Crystal & Space group & System & Method & Lowest optical phonon at the zone centre (negative if imaginary) [cm⁻¹] \\
\hline
C$_{4}$H$_{21}$NO$_{6}$ & P2$_{1}$/m & under 1 GPa & CHGNet 0.3.0+D3(BJ) (machine-learned potential) & -36.80 \\